Calculated properties

Q: What does WC give for the IrSn$_{4}$(100) surface [P4/nbm, tetragonal] (film thickness 9.5 Å) (remark: doubtful: it includes the strain energy of another functional's geometry)?
A: The surface energy σ is 1.08 J/m2.

Q: What does vdW-DF3-opt2 give for the MoRu$_{6}$Al$_{5}$(001) surface [Immm, orthorhombic] (film thickness 19.0 Å)?
A: The work function is 4.89 eV.

Q: What does r2SCAN give for W substituting for Sc (13-fold site) in Sc4HfRu [P4/mmm] (1 in 16)?
A: The ΔE$_{sub}$ is 1.96 eV.

Q: What does HSE06 give for a neutral zinc-site vacancy (site 3 of 3) in Be$_{2}$HgZn$_{3}$Te$_{6}$ [Cm, monoclinic] (36-atom supercell, referenced to the pure elements) (remark: doubtful: it includes the strain energy of another functional's geometry)?
A: The defect formation enthalpy ΔH$_{f}$ is 2.99 eV.

Q: What does HSE06 give for Sc$_{4}$InAlN$_{6}$ [P2/m, monoclinic]?
A: The computed width of the largest electronic gap close to E$_{F}$ is 1.923 eV and the computed ε(lowest unoccupied) − ε(highest occupied) is 1.923 eV.

Q: What does HSEsol give for the WTi$_{2}$O$_{6}$(10-10) surface [P-31m, trigonal] (film thickness 4.3 Å)?
A: The net magnetic moment μ is 0.22 Bohr magnetons per atom.

Q: What does HSE06 give for the AgSn$_{4}$(101) surface [P4/nbm, tetragonal] (film thickness 4.4 Å)?
A: The work function is 4.23 eV.

Q: What does MACE-MPA-0+D3(BJ) (machine-learned potential) give for a nickel dopant on a copper site in stannite-type Cu$_{2}$CdSnSe$_{4}$ (site fraction 1/8)?
A: The ΔE$_{sub}$ is 0.30 eV.

Q: What does N12 give for an indium dopant on a silicon site in Mo$_{6}$GaSi [Pm-3, cubic] (site fraction 1/4)?
A: The D(E) averaged from about 0.4 eV below to about 0.4 eV above E$_{F}$ is 0.502 states/eV per atom.

Q: What does r2SCAN+SOC give for the CuTiGe(100) surface [I4/mmm, tetragonal] (film thickness 10.8 Å) (remark: doubtful: it includes the strain energy of another functional's geometry)?
A: The surface energy σ is 2.20 J/m2.

Q: What does TASK give for Ca substituting for Na in Na2LiRhH6 [P-3m1] (1 in 6) (remark: doubtful: the moment doesn't fit the electron count, so bands are partly filled on this k-mesh)?
A: The total spin moment m$_{s}$ of the cell is 0.555 Bohr magnetons and the largest single-site spin moment (m$_{max}$) is 0.077 Bohr magnetons.

Q: What does PBEsol give for the YPt$_{2}$In(010) surface [P2$_{1}$/m, monoclinic] (film thickness 8.7 Å)?
A: The surface energy σ is 1.45 J/m2.